La2Ni3Si5 (Ibam, no. 72) was studied in r2SCAN, where its Si 3p electron count per atom (filled states) equals 2.9 and its barycentre of the filled part of the Si 3p band referenced to the Fermi energy equals -3.84 eV. Within r2SCAN, CsLuP2O7 (P2_1/c, no. 14) is found to have a P 3p electron count per atom (filled states) of 1.1, a DOS-weighted average of E − E_VBM over occupied P 3p states of -5.05 eV, an O 2p electron count per atom (filled states) of 5.0 and a DOS-weighted average of E − E_VBM over occupied O 2p states of -2.65 eV. LaPd2Sb2 (I4/mmm) was studied in r2SCAN, where its Sb 5s electron count per atom (filled states) equals 1.5, its barycentre of the filled part of the Sb 5s band referenced to the Fermi energy equals -10.24 eV, its Sb 5p electron count per atom (filled states) equals 3.4 and its barycentre of the filled part of the Sb 5p band referenced to the Fermi energy equals -3.83 eV. WFeRhIr (I-4m2) was studied in r2SCAN, where its Ir 5d electron count per atom (filled states) equals 7.9 and its barycentre of the filled part of the Ir 5d band referenced to the Fermi energy equals -3.58 eV. wurtzite ZnS (P63mc) was studied in r2SCAN, where its Zn 3d electron count per atom (filled states) equals 10, its DOS-weighted average of E − E_VBM over occupied Zn 3d states equals -6.14 eV, its S 3p electron count per atom (filled states) equals 5.2 and its DOS-weighted average of E − E_VBM over occupied S 3p states equals -2.63 eV. Sr4ZrTi3O12 (Pmmm, no. 47) was studied in r2SCAN, where its Zr 4d electron count per atom (filled states) equals 1.8, its DOS-weighted average of E − E_VBM over occupied Zr 4d states equals -3.52 eV, its Ti 3d electron count per atom (filled states) equals 2.0, its DOS-weighted average of E − E_VBM over occupied Ti 3d states equals -3.28 eV, its O 2p electron count per atom (filled states) equals 5.1 and its DOS-weighted average of E − E_VBM over occupied O 2p states equals -2.23 eV. Within r2SCAN, LiScCoSb (F-43m, no. 216) is found to have a Sc 3d electron count per atom (filled states) of 2.2, a DOS-weighted average of E − E_VBM over occupied Sc 3d states of -1.65 eV, a Co 3d electron count per atom (filled states) of 8.1, a DOS-weighted average of E − E_VBM over occupied Co 3d states of -1.01 eV, a Sb 5s electron count per atom (filled states) of 1.5 and a DOS-weighted average of E − E_VBM over occupied Sb 5s states of -10.31 eV. Within r2SCAN, cubic perovskite calcium titanate is found to have a Ti 3d electron count per atom (filled states) of 2.0, a DOS-weighted average of E − E_VBM over occupied Ti 3d states of -3.67 eV, an O 2p electron count per atom (filled states) of 5.1 and a DOS-weighted average of E − E_VBM over occupied O 2p states of -2.49 eV. Within r2SCAN+rVV10, Tl2UPuS4 (P2/m) is found to have a Tl 6s electron count per atom (filled states) of 1.9, a barycentre of the filled part of the Tl 6s band referenced to the Fermi energy of -5.76 eV, a Tl 6p electron count per atom (filled states) of 0.9, a U 6d electron count per atom (filled states) of 2.1, a U 5f electron count per atom (filled states) of 3.1 and a barycentre of the filled part of the U 5f band referenced to the Fermi energy of -0.82 eV. Within r2SCAN, Hf9TiIn2 (P4/mmm) is found to have a Hf 5d electron count per atom (filled states) of 3.1, a barycentre of the filled part of the Hf 5d band referenced to the Fermi energy of -1.56 eV, a Ti 3d electron count per atom (filled states) of 2.7, a barycentre of the filled part of the Ti 3d band referenced to the Fermi energy of -1.21 eV, an In 5s electron count per atom (filled states) of 1.1 and a barycentre of the filled part of the In 5s band referenced to the Fermi energy of -6.53 eV. Within r2SCAN, UPdGa5 (P4/mmm, no. 123) is found to have a U 6d electron count per atom (filled states) of 3.2, a barycentre of the filled part of the U 6d band referenced to the Fermi energy of -3.47 eV, a U 5f electron count per atom (filled states) of 3.0, a barycentre of the filled part of the U 5f band referenced to the Fermi energy of -0.87 eV, a Pd 4d electron count per atom (filled states) of 9.1 and a barycentre of the filled part of the Pd 4d band referenced to the Fermi energy of -4.33 eV. Zr2AuAl2 (C2/m, no. 12) was studied in r2SCAN, where its Zr 4d electron count per atom (filled states) equals 3.0, its barycentre of the filled part of the Zr 4d band referenced to the Fermi energy equals -1.59 eV, its Au 5d electron count per atom (filled states) equals 9.5, its barycentre of the filled part of the Au 5d band referenced to the Fermi energy equals -5.67 eV, its Al 3p electron count per atom (filled states) equals 2.5 and its barycentre of the filled part of the Al 3p band referenced to the Fermi energy equals -2.61 eV.